Computed values

* rhenium at the Σ5 (001) twist grain boundary in body-centered cubic molybdenum, solute at the Mo site with the most free volume, 1 atom per 0.99 nm²: DFT-r2SCAN (remark: this method missed its lab check) segregation energy from a substitutional site in bulk Mo (negative if bound) -0.03 eV